When a Ga atom (neighbours O at 1.88, 1.92, 2.00 and 2.14 Å; H at 1.60 Å; nearest metal Ga at 3.06 Å; 1.6 Å from the defect) at interstitial H (charge -1; as H on metal; nearest metals Ga at 1.6 Å, Ga at 2.6 Å, In at 2.7 Å, Zn at 2.9 Å and Ga at 3.0 Å) in InGaZnO4 (amorphous) is calculated with HSE06 ΔSCF on r²SCAN geometries (remark: not checked against measurements; a learned potential made the glass; usually not the lowest form at this charge; without the cell's charged background, about 0.2 eV higher per unit of positive charge), the Ga 2p core-level binding energy shift relative to the Ga average in the defect-free film is -0.52 eV.
When the (V_As–H_i) defect complex in zinc-blende GaAs in F-43m, No. 216 (charge 0, atom: Ga with 3 As at 2.40 to 2.41 Å, 2.9 Å from the defect) is calculated with r²SCAN ΔSCF (remark: such values missed their lab check, which had only other elements; one k-point can split like atoms by about 0.3 eV), the Ga 2p binding energy shift with respect to the pristine bulk is 0.46 eV, the Ga 2p initial-state CLS vs. defect-free bulk is 0.60 eV and the final-state relaxation contribution to the Ga 2p BE shift from the perfect-lattice value is -0.14 eV.
We ran r²SCAN ΔSCF on a Ga atom (neighbours O at 1.83, 1.84, 1.84 and 1.91 Å; nearest metal Zn at 3.03 Å; 2.52 Å from the defect) at interstitial H (charge +1; as a hydroxyl; nearest metals Zn at 2.2 Å, Ga at 2.5 Å, Ga at 2.8 Å, Zn at 2.8 Å and In at 3.0 Å) in a-In–Ga–Zn–O with cation ratio In:Ga:Zn = 3:1:2 (remark: not checked against measurements; a learned potential made the glass; without the cell's charged background, about 0.2 eV higher per unit of positive charge) and found that its Ga 2p core-level binding energy shift relative to the Ga average in the defect-free film is 0.24 eV.
We ran LAK ΔSCF on r²SCAN geometries on a Ga atom (with a share of the trapped electrons; neighbours O at 1.98, 2.04, 2.06 and 2.09 Å; nearest metal Zn at 2.57 Å; 1.59 Å from the defect) at an O vacancy (charge 0; the missing O was bonded to 1 In, 1 Ga and 2 Zn; nearest metals Ga at 1.6 Å, Zn at 1.7 Å, In at 2.4 Å, Zn at 2.6 Å and Zn at 3.3 Å) in amorphous In-Ga-Zn oxide (In:Ga:Zn = 1:1:4) (remark: not checked against measurements; a learned potential made the glass) and found that its Ga 2p core-level binding energy shift relative to the Ga average in the defect-free film is -0.24 eV.
When the metal atom (of those within 4 Å) whose 1s level changes most at interstitial H (charge +1) in a-In–Ga–Zn–O with cation ratio In:Ga:Zn = 2:3:1 is calculated with HSE06 ΔSCF on r²SCAN geometries (remark: not checked against measurements; a learned potential made the glass; without the cell's charged background, about 0.2 eV higher per unit of positive charge), the Ga 2p core-level shift (CLS) averaged over 5 Ga sites and referenced to the mean Ga binding energy in the defect-free film is 0.32 eV, the lower end of the range of Ga 2p binding-energy shifts ΔEb at 5 Ga sites (zero at the Ga mean of the film without defects) is -0.08 eV and the maximum ΔEB(Ga 2p) over 5 Ga-occupied sites, referenced to the mean for Ga in the defect-free film is 0.55 eV.
When a Ga atom (neighbours O at 1.83, 1.83, 1.85 and 1.91 Å; nearest metal In at 3.00 Å; 2.47 Å from the defect) at interstitial H (charge +1; as a hydroxyl; nearest metals Ga at 2.3 Å, Zn at 2.5 Å, Ga at 2.5 Å, Ga at 2.5 Å and Zn at 2.8 Å) in amorphous In-Ga-Zn oxide (In:Ga:Zn = 1:4:1) is calculated with r²SCAN ΔSCF (remark: not checked against measurements; a learned potential made the glass; without the cell's charged background, about 0.2 eV higher per unit of positive charge), the Ga 2p core-level binding energy shift relative to the Ga average in the defect-free film is 0.05 eV.
We ran HSE06 ΔSCF on r²SCAN geometries on a Ga atom (neighbours O at 1.79, 1.84 and 1.85 Å; H at 1.60 Å; nearest metal Ga at 2.98 Å; 1.6 Å from the defect) at an O vacancy holding one H (charge +1; as H on metal; the missing O was bonded to 2 In and 1 Ga; nearest metals Ga at 1.7 Å, In at 2.1 Å, In at 2.8 Å, Ga at 3.1 Å and Ga at 3.2 Å) in a-InGaO (In:Ga = 1:1) (remark: not checked against measurements; a learned potential made the glass; without the cell's charged background, about 0.2 eV higher per unit of positive charge) and found that its Ga 2p core-level binding energy shift relative to the Ga average in the defect-free film is 0.30 eV.
We ran HSE06 ΔSCF on a Ga atom (bonded to 3 N at 1.87 to 1.89 Å; 0.0 Å from the defect's centre; 1.1 Å into the GaN from the interface at the Ga face (0001) of GaN) at a Ga dangling bond (backed by three N) (charge +1; 1.1 Å into the GaN from the interface at the Ga face (0001) of GaN) in a stack of GaN/SiO2 heterostructure formed on the polar surfaces of GaN (remark: atoms' shifts narrowly missed their lab check; one small model of the interface) and found that its defect-induced shift in the Ga 2p binding energy of the same atom is 1.87 eV.
We ran HSE06 ΔSCF on r²SCAN geometries on a Ga atom (neighbours O at 1.81, 1.86 and 1.97 Å; H at 1.56 Å; nearest metal Zn at 2.87 Å; 1.56 Å from the defect) at an O vacancy holding two H (charge 0; as two H on metals; the missing O was bonded to 2 Ga and 1 Zn; nearest metals Ga at 1.9 Å, Zn at 1.9 Å, Ga at 2.2 Å, Ga at 2.8 Å and In at 3.6 Å) in amorphous In-Ga-Zn oxide (In:Ga:Zn = 2:1:1) (remark: not checked against measurements; a learned potential made the glass; includes a lasting rearrangement of the glass) and found that its Ga 2p core-level binding energy shift relative to the Ga average in the defect-free film is 0.30 eV.
When the metal atom (of those within 4 Å) whose 1s level changes most at an O vacancy (charge +2) in a-InGaO (In:Ga = 1:5) is calculated with LAK ΔSCF on r²SCAN geometries (remark: not checked against measurements; a learned potential made the glass; without the cell's charged background, about 0.2 eV higher per unit of positive charge; some sites include a lasting rearrangement of the glass), the Ga 2p core-level shift (CLS) averaged over 6 Ga sites and referenced to the mean Ga binding energy in the defect-free film is 0.58 eV, the lower end of the range of Ga 2p binding-energy shifts ΔEb at 6 Ga sites (zero at the Ga mean of the film without defects) is 0.04 eV and the maximum ΔEB(Ga 2p) over 6 Ga-occupied sites, referenced to the mean for Ga in the defect-free film is 0.85 eV.
We ran LAK ΔSCF on r²SCAN geometries on a Ga atom (with a share of the trapped electrons; neighbours O at 1.82, 1.90 and 1.91 Å; nearest metal Ga at 2.35 Å; 6.42 Å from the defect) at interstitial H (charge -1; as a hydroxyl; nearest metals Zn at 2.3 Å, Zn at 2.4 Å, Ga at 2.4 Å, Zn at 2.7 Å and Zn at 2.9 Å) in amorphous In-Ga-Zn oxide (In:Ga:Zn = 1:3:6) (remark: not checked against measurements; a learned potential made the glass; metals trap two of the electrons, and in HSE06 such forms are almost never as stable as charge +1; without the cell's charged background, about 0.2 eV higher per unit of positive charge) and found that its Ga 2p core-level binding energy shift relative to the Ga average in the defect-free film is -0.38 eV.
When the (B_Ga–V_N) defect complex in alpha-GaN (charge +3, atom: Ga with 3 N at 1.86 to 1.87 Å, 2.3 Å from the defect) is calculated with r²SCAN ΔSCF (remark: such values missed their lab check, which had only other elements), the Ga 2p binding energy shift with respect to the pristine bulk is 1.91 eV, the Ga 2p initial-state CLS vs. defect-free bulk is 2.02 eV and the final-state relaxation contribution to the Ga 2p BE shift from the perfect-lattice value is -0.11 eV.
We ran r²SCAN ΔSCF on the (Mg_Ga–V_O) defect complex in β-Ga2O3 in C2/m, No. 12 (charge +1, on the O site with 4 Ga at 1.87 to 2.08 Å and the Ga site with 6 O at 1.94 to 2.08 Å, atom: Ga with 5 O at 1.86 to 2.05 Å, 2.3 Å from the defect) (remark: such values missed their lab check, which had only other elements) and found that its Ga 2p XPS chemical shift vs. the equivalent site in the defect-free crystal is 0.64 eV, its ΔEB(Ga 2p) relative to the perfect-crystal Ga site average is 0.60 eV, its initial-state component of the gallium 2p XPS chemical shift, referenced to the same crystallographic site in the defect-free host is 0.68 eV and its screening contribution to the Ga 2p binding-energy shift with respect to the corresponding site in the pristine crystal is -0.04 eV.
When a Ga atom (neighbours O at 1.84, 1.92, 1.95, 2.02 and 2.17 Å; nearest metal Zn at 3.08 Å; 2.49 Å from the defect) at interstitial H (charge +1; as a hydroxyl; nearest metals Ga at 2.5 Å, Zn at 2.6 Å, In at 2.8 Å, In at 2.8 Å and In at 3.0 Å) in a-In–Ga–Zn–O with cation ratio In:Ga:Zn = 2:2:1 is calculated with r²SCAN ΔSCF (remark: not checked against measurements; a learned potential made the glass; without the cell's charged background, about 0.2 eV higher per unit of positive charge), the Ga 2p core-level binding energy shift relative to the Ga average in the defect-free film is 0.42 eV.
We ran HSE06 ΔSCF on r²SCAN geometries on a Ga atom (neighbours O at 1.85, 1.86 and 1.87 Å; H at 1.67 Å; nearest metal Zn at 3.08 Å; 1.67 Å from the defect) at an O vacancy holding one H (charge -1; as H on metal; the missing O was bonded to 2 Ga and 1 Zn; nearest metals Zn at 1.7 Å, Ga at 1.8 Å, Ga at 2.6 Å, Zn at 2.9 Å and In at 3.2 Å) in amorphous In-Ga-Zn oxide (In:Ga:Zn = 2:1:2) (remark: not checked against measurements; a learned potential made the glass; it may ionize in a larger cell; metals trap two of the electrons, and in HSE06 such forms are almost never as stable as charge +1; includes a lasting rearrangement of the glass; without the cell's charged background, about 0.2 eV higher per unit of positive charge) and found that its Ga 2p core-level binding energy shift relative to the Ga average in the defect-free film is 0.20 eV.
We ran HSE06 ΔSCF on r²SCAN geometries on a Ga atom (neighbours O at 1.86, 1.87, 1.88 and 1.89 Å; nearest metal Ga at 2.91 Å; 2.47 Å from the defect) at interstitial H (charge +1; as a hydroxyl; nearest metals Ga at 2.5 Å, In at 2.6 Å, In at 2.6 Å, In at 2.9 Å and In at 2.9 Å) in a-InGaO (In:Ga = 1:2) (remark: not checked against measurements; a learned potential made the glass; includes a lasting rearrangement of the glass; without the cell's charged background, about 0.2 eV higher per unit of positive charge) and found that its Ga 2p core-level binding energy shift relative to the Ga average in the defect-free film is 0.44 eV.